GeSb2Te4 in R3m
functional: HSE06
computed Eg (direct): 0.45 eV

ordered InAs0.75P0.25 in P-43m
functional: HSE06
computed Eg (direct): 0.66 eV